DFT results

When Pb₂IrRhN₂ (space group Pmmm, orthorhombic) is calculated with DFT-LDA, the density of states within about 0.2 eV of the Fermi level is 0.350 states/eV per atom.